First-principles data

PdPtLiZn [I4/mmm], fixed PdPtAuZn cell by PET-OMAD-S (machine-learned potential) → polycrystalline shear modulus in the Voigt-Reuss-Hill approximation 33.41 GPa, isotropic Young's modulus in the Voigt–Reuss–Hill (VRH) scheme 85.17 GPa, single-crystal elastic constant C11 132.2 GPa, single-crystal elastic constant C12 48.40 GPa, single-crystal elastic constant C13 54.37 GPa, single-crystal elastic constant C33 55.44 GPa
C6H12Se2 [P-1], at 2 gigapascals by M08-HX → calculated E_gap 4.99 eV